Calculated properties

HSE06-D3(BJ)//r2SCAN+rVV10 with a ωB97M-V cluster correction predicts that the etch step (*O)2SiF2 + FNO(g) → (*O)SiF3 + *ONO (FNO breaking the Si-O back bond) on α-quartz SiO2(0001) with 9.7 F per nm² (1.44 nm² cell) (remark: r2SCAN+rVV10 missed its lab check on barriers; a lower path may exist) has an E_act (adsorbed reactants → TS) of 0.82 eV, an energy of the transition state with respect to the infinitely separated reactants of 0.67 eV, a backward barrier of 0.28 eV and an overall barrier height (largest energy of any state relative to any preceding state) of 0.82 eV.
r2SCAN+rVV10 predicts that the reaction Ga(C2H5)2* → GaH(C2H5)* + C2H4(g) (β-hydride elimination; the group's β H atom goes to the Ga atom that bore the alkyl) at the two atoms of one dimer (Si-Ga(C2H5)2 and Si-H) on (2×1)-reconstructed Si(001) slab with the remaining surface sites capped by H atoms (2.36 nm² cell) (remark: not checked against measurements; the products lie above the transition state; the saddle covers only part of the step) has an activation barrier (from the start of the path) of 1.33 eV and an overall kinetic barrier (largest E_later − E_earlier over all pairs of states, counting desorption) of 1.53 eV.